Calculated properties

compound	symmetry	case	functional	mean nearest-neighbour distance [Å]	vertical distance between the top and bottom atoms [Å]	cell parameter a [Å]	b lattice parameter [Å]
ordered Hf0.5Ti0.5S2	C2/c	2D slab, layer number N = 1	r²SCAN+D3(BJ)	2.453	2.870	6.096	7.060